{"formula": "MnCl2 (manganese dichloride)", "sg": "C2/m, #12", "case": "-3% biaxial strain parallel to (001)", "xc": "HSE06", "calculated band gap [eV]": 4.63}